DFT results

SrCaPt2Zn2 in P-3m1 was studied in r²SCAN, where its unscreened Drude plasma energy equals 5.01 eV, its minimum unscreened plasma energy over polarizations equals 3.22 eV, its lowest plasmon frequency equals 6.97 eV, its quasi-static Q_LSPR (−ε1/ε2) at 633 nm equals 0.24, its solar absorptance αs (opaque) equals 43 % and its visible light transmission (VLT) through a 10 nm film equals 33 %. beta-HgS in F4̄3m was studied in r2SCAN+rVV10, where its density of states at the Fermi level equals 0.004 per eV per atom. Within r2SCAN+rVV10, Na₃Ce₂VSe₆ in C2/m is found to have a principal component of the electric field gradient at the vanadium site of -1.48 ×10²¹ V/m², an electric field gradient asymmetry η at the vanadium nucleus of 0.13, a magnitude of e²qQ/h at the V site of 1.87 MHz and a highest zero-field quadrupole resonance frequency of the V nuclei of 0.399 MHz. Within r²SCAN, MgPtAgIn in F4̄3m is found to have an average Mg Bader charge of 1.62 e, an average Pt Bader charge of -1.67 e, an average Ag Bader charge of -0.46 e and an average In Bader charge of 0.52 e.